Simulation summary

r2SCAN+rVV10 gives Cd2TeI2 in I-4m2 a volume of 38.6 Å³/atom.

r2SCAN predicts that Ag₂₄RuSb₇O₃₂ in C2, #5 has a calculated band gap of 0.30 eV.

r2SCAN gives the (101̄2) TaMoC₂ surface in P6₃/mmc, #194 a surface energy of 2.67 J/m2.

HSE06 predicts that MgAl₂TeSeS₂ in R3m, #160 has a calculated band gap of 2.51 eV.

r2SCAN predicts that AgTh2Nb3O12 in C2/c has a bulk modulus of 117 GPa.

r2SCAN gives ZnBeS₂ in Pna2₁, #33 a formation energy of -1.09 eV/atom.

RPBE gives the (0 0 1) ScTaN surface in P4/nmm, #129 (slab: large) an adsorption energy of CO by RPBE of -0.43 eV.

r2SCAN gives Hf₄Zr₈C₈S₅ in R3m, #160 a net magnetic moment of 0.00 μB/atom.

r2SCAN predicts that V15OsB16 in Pm has a formation energy of -0.86 eV/atom.

HSE06 predicts that Ac₂MgHfTe₆ in P2₁/c, #14 has a calculated band gap of 1.43 eV.

r2SCAN predicts that Zn₂VN₃ in Cmc2₁, #36 has a volume of 11.5 Å³/atom.

r2SCAN gives Ge₂Ir₄O₃ in P1̄, #2 a volume of 14.7 Å³/atom.

r2SCAN gives BaMgTaN₃ in Cmcm, #63 a volume of 14.7 Å³/atom.

r2SCAN gives Y₂CrB₆ in Pbam, #55 (remark: the magnetic order is undecided) a net magnetic moment of 0.00 μB/atom.

r2SCAN predicts that Hf10PdC8S4 in P2/m has a density of 10.69 g/cm³, an energy above competing phases of 70 meV/atom, a cohesive energy of 7.29 eV/atom and a states at Fermi level of 0.19 per eV per atom.

r2SCAN predicts that Ba₃SrZr₂Nb₂O₁₂ in R3̄, #148 has a net magnetic moment of 0.00 μB/atom.